PBEsol predicts that the (11-20) surface of LiBaInCl6 (space group P312) (6.6 Å film) has an E_vac − E_VBM of 7.30 eV.
PBEsol predicts that Ga3InRh4Ca2 (space group C222) has a near-Fermi-level density of states (DOS, window half-width ≈ 0.4 eV) of 0.410 states/eV per atom.